formula, case, theory, remark, ¹⁷O QCC (C_Q) [MHz], asymmetry ηQ of the quadrupole coupling tensor
amorphous InGaZnO4 (a-InGaZnO4), "O atom (bonded to 3 Ga; 2.85 Å from the defect) at an O vacancy (charge +2; the missing O was bonded to 2 In, 1 Ga and 1 Zn; nearest metals Zn at 2.5 Å, In at 2.5 Å, Ga at 2.7 Å, In at 2.8 Å and Zn at 3.1 Å)", r2SCAN, such values missed their lab check; a learned potential made the glass, 5.16, 0.49